Calculated properties

Formula, Case, Theory, Remark, "EB(Ti 2p3/2) (adsorbate-free surface E_vac = 0, calibrated to one experimental line) [eV]"
clean anatase TiO₂(101), "surface Ti atom (bonded to 5 O, and to Cl of the adsorbate; 0.8 Å below the adsorbate-free surface's top heavy atom; one of 2 alike) beside intact adsorbed MoOCl4, at a coverage of 0.86/nm²", PBEsol ΔSCF on r2SCAN+rVV10 geometries, "its lab check passed, but had no case like this; partly dissociated, with a bond stretched by over 18%; its calibration, in a metal, may not carry over; at best metastable, as a reacted form is lower; less sure for a transition metal in a compound", 462.85